Simulation summary

K2Hf2O5 (space group Pnna)
functional: r2SCAN shifted to the HSE06 gap
onset of direct absorption at 1 per μm: 6.31 eV
calculated onset above band gap: 0.17 eV
onset of direct absorption at 10 per μm: 6.64 eV
direct absorption at 589 nm: 0.00 per μm
efficiency of an ideal solar cell 0.5 μm thick by direct absorption: 0.0 %

Na2In2B2P4O16(OH)2 (space group P2_1/c)
functional: r2SCAN shifted to the HSE06 gap
onset of direct absorption at 1 per μm: 7.03 eV
calculated onset above band gap: 0.64 eV
onset of direct absorption at 10 per μm: 7.70 eV
direct absorption at 589 nm: 0.00 per μm
efficiency of an ideal solar cell 0.5 μm thick by direct absorption: 0.0 %

calcium nitride fluoride (Ca2NF) (space group R3m)
functional: r2SCAN shifted to the HSE06 gap
onset of direct absorption at 1 per μm: 2.90 eV
calculated onset above band gap: 0.05 eV
onset of direct absorption at 10 per μm: 3.60 eV
direct absorption at 589 nm: 0.00 per μm
efficiency of an ideal solar cell 0.5 μm thick by direct absorption: 5.5 %

K2HF (space group R-3m)
functional: r2SCAN shifted to the HSE06 gap
onset of direct absorption at 1 per μm: 5.67 eV
calculated onset above band gap: 0.94 eV
onset of direct absorption at 10 per μm: 5.88 eV
direct absorption at 589 nm: 0.00 per μm
efficiency of an ideal solar cell 0.5 μm thick by direct absorption: 0.0 %

calcium dichromate (CaCr2O7) (space group P2_1)
functional: r2SCAN shifted to the HSE06 gap
onset of direct absorption at 1 per μm: 3.75 eV
calculated onset above band gap: 0.04 eV
onset of direct absorption at 10 per μm: 4.21 eV
direct absorption at 589 nm: 0.00 per μm
efficiency of an ideal solar cell 0.5 μm thick by direct absorption: 0.4 %

FrK2I3 (space group P-3m1)
functional: r2SCAN shifted to the HSE06 gap with spin–orbit coupling
onset of direct absorption at 1 per μm: 4.41 eV
calculated onset above band gap: 0.04 eV
onset of direct absorption at 10 per μm: 5.30 eV
direct absorption at 589 nm: 0.00 per μm
efficiency of an ideal solar cell 0.5 μm thick by direct absorption: 0.0 %

Li3SmHo2S6 (space group C2/m)
functional: r2SCAN shifted to the HSE06 gap
remark: 4f levels left out
onset of direct absorption at 1 per μm: 3.80 eV
calculated onset above band gap: 0.99 eV
onset of direct absorption at 10 per μm: 3.88 eV
direct absorption at 589 nm: 0.00 per μm
efficiency of an ideal solar cell 0.5 μm thick by direct absorption: 0.2 %

C9H12ClN (space group P-1)
functional: r2SCAN+rVV10 shifted to the HSE06 gap
onset of direct absorption at 1 per μm: 3.96 eV
calculated onset above band gap: 0.04 eV
onset of direct absorption at 10 per μm: 4.18 eV
direct absorption at 589 nm: 0.00 per μm
efficiency of an ideal solar cell 0.5 μm thick by direct absorption: 0.0 %

BaMg(SO4)2 (space group R-3)
functional: r2SCAN shifted to the HSE06 gap
onset of direct absorption at 1 per μm: 8.73 eV
calculated onset above band gap: 0.57 eV
onset of direct absorption at 10 per μm: 8.85 eV
direct absorption at 589 nm: 0.00 per μm
efficiency of an ideal solar cell 0.5 μm thick by direct absorption: 0.0 %

CuMg2F6 (space group Cmce)
functional: r2SCAN shifted to the HSE06 gap
onset of direct absorption at 1 per μm: 7.35 eV
calculated onset above band gap: 1.88 eV
onset of direct absorption at 10 per μm: 7.76 eV
direct absorption at 589 nm: 0.00 per μm
efficiency of an ideal solar cell 0.5 μm thick by direct absorption: 0.0 %

h-boron nitride
functional: r2SCAN+rVV10 shifted to the HSE06 gap
onset of direct absorption at 1 per μm: 4.90 eV
calculated onset above band gap: 0.03 eV
onset of direct absorption at 10 per μm: 5.07 eV
direct absorption at 589 nm: 0.00 per μm
efficiency of an ideal solar cell 0.5 μm thick by direct absorption: 0.0 %

C7H7ClN4 (space group P2_1/c)
functional: r2SCAN+rVV10 shifted to the HSE06 gap
onset of direct absorption at 1 per μm: 5.27 eV
calculated onset above band gap: 0.06 eV
onset of direct absorption at 10 per μm: 5.42 eV
direct absorption at 589 nm: 0.00 per μm
efficiency of an ideal solar cell 0.5 μm thick by direct absorption: 0.0 %

Mg4MnTe4Se (space group I-4)
functional: r2SCAN+rVV10 shifted to the HSE06 gap
onset of direct absorption at 1 per μm: 3.33 eV
calculated onset above band gap: 0.13 eV
onset of direct absorption at 10 per μm: 4.08 eV
direct absorption at 589 nm: 0.00 per μm
efficiency of an ideal solar cell 0.5 μm thick by direct absorption: 2.3 %

Ba3SrPa2O9 (space group C2)
functional: r2SCAN shifted to the HSE06 gap with spin–orbit coupling
onset of direct absorption at 1 per μm: 5.44 eV
calculated onset above band gap: 0.62 eV
onset of direct absorption at 10 per μm: 6.09 eV
direct absorption at 589 nm: 0.00 per μm
efficiency of an ideal solar cell 0.5 μm thick by direct absorption: 0.0 %

Sr2PbCl6 (space group P4_2/mnm)
functional: r2SCAN shifted to the HSE06 gap with spin–orbit coupling
onset of direct absorption at 1 per μm: 4.63 eV
calculated onset above band gap: 0.00 eV
onset of direct absorption at 10 per μm: 4.63 eV
direct absorption at 589 nm: 0.00 per μm
efficiency of an ideal solar cell 0.5 μm thick by direct absorption: 0.0 %

Ho(TeO3)Cl (space group Pnma)
functional: r2SCAN shifted to the HSE06 gap
remark: 4f levels left out
onset of direct absorption at 1 per μm: 5.36 eV
calculated onset above band gap: 0.07 eV
onset of direct absorption at 10 per μm: 5.38 eV
direct absorption at 589 nm: 0.00 per μm
efficiency of an ideal solar cell 0.5 μm thick by direct absorption: 0.0 %